We ran HSE12+SOC on the (010) surface plane of Bi1 Hf1 O6 Sr2 [P2_1/c, No. 14] (11.9 Å film) (remark: doubtful: this k-mesh is coarse for a metal) and found that its electron affinity is 3.27 eV.
We ran PET-MAD-S 1.6 (machine-learned potential) on Ge substituting for Sn in Mg3RuPd2Sn3 [P-62m] (1 in 9) and found that its substitution energy is 0.06 eV.
We ran hybrid DFT (HSE06) on the neutral point defect V_{Pd} (13-fold site) in Pd2 Zn1 Zr3 [P4mm, No. 99] (24-atom cell) and found that its density of states within about 0.4 eV of the Fermi level is 0.631 states/eV per atom.
When Br4 Cl2 H2 K1 Rb7 [Cm, No. 8] is calculated with DFT-PBEsol (remark: doubtful), the mean electron mass is 0.84 electron masses.
When N3 Ta1 V2 [R32, No. 155] is calculated with DFT-PBEsol, the volume is 9.2 Å³ per atom.
When Mg1 Pb7 S7 Se1 [Cm, No. 8] is calculated with PET-OMAD-S (machine-learned potential), the energy of formation is -0.64 eV per atom.
When Cd substituting for Sb (site 2 of 2) in CaRhSb2 [R3m] (1 in 16) is calculated with DFT-PBEsol, the lattice constant a is 4.263 Å, the lattice constant c is 18.27 Å, the mean distance from the doped site to its 3 nearest neighbours is 2.787 Å and the change in volume per atom is -0.115 %.
We ran DFT (r2SCAN) on Al3 Au2 Ni1 Sc2 Zr1 [Amm2, No. 38] and found that its volume is 17.5 Å³ per atom.